When a (001)-oriented Rh2Zn surface [I4/mmm, #139] (10.9 Å slab) is calculated with PET-OMAD-S (machine-learned potential), the surface energy is 2.77 J/m2.